Formula  Space group  System  Theory  Remark  Result
RaMn2O3  C2/m  -  MS0  -  largest local spin magnetic moment μ_spin 4.383 Bohr magnetons
La2Ni3AgSi4  P-4m2  neutral Si vacancy defect (site 2 of 3), 30 atoms per supercell  HSE06  -  density of states within about 0.4 eV of the Fermi energy 0.424 states/eV per atom
Mg3Au2Ge4  C2/m  -  MS1  doubtful: it includes the strain energy of another functional's geometry  E_form -0.25 eV/atom
CeMo6S8  R-3  -  r2SCAN-L  -  calculated largest eigenvalue gap in the neighborhood of the Fermi level 0.255 eV; calculated occupied-unoccupied gap 0.255 eV
PtCu2  P-3m1  (10-10)-oriented surface, d_slab = 6.9 Å  HSE06  -  density of states within about 0.2 eV of the Fermi energy 0.337 states/eV per atom
Nb8N  P42/mnm  S incorporated on the N sublattice, substitution level 1/4  r²SCAN  -  density of states within about 0.4 eV of the Fermi energy 0.817 states/eV per atom
Au2ZnGa2  P-3m1  -  PBEsol  -  density of states within about 0.2 eV of the Fermi energy 0.271 states/eV per atom
In3Ga4P7  R3m  neutral Ga on the P site (site 7 of 7), 42 atoms per supercell  r2SCAN+D3(BJ)  doubtful  calculated largest eigenvalue gap in the neighborhood of the Fermi level 0.395 eV
FeCoSn4  I422  -  PBEsol+DMFT  -  maximum long-time d-shell magnetic moment in the paramagnetic phase 1.436 Bohr magnetons; largest equal-time local magnetic moment of any d shell 2.127 Bohr magnetons
PtAuCu6  P4/mmm  Mn incorporated on the Pt sublattice, substitution level 1/4  r²SCAN  -  density of states within about 0.4 eV of the Fermi energy 0.286 states/eV per atom; spin polarization near EF -14.66 %; net spin magnetization integrated over the cell 4.36 Bohr magnetons; largest local spin magnetic moment μ_spin 4.086 Bohr magnetons
NiBi2  Pa-3  (110)-oriented surface, d_slab = 9.2 Å  rev-vdW-DF2  doubtful: it includes the strain energy of another functional's geometry  γ_surf 0.67 J/m^2
NbW8  -  (100) film, about 10 Å thick, with Mo for the outermost W  HSE06  -  calculated E_gap 0.00 eV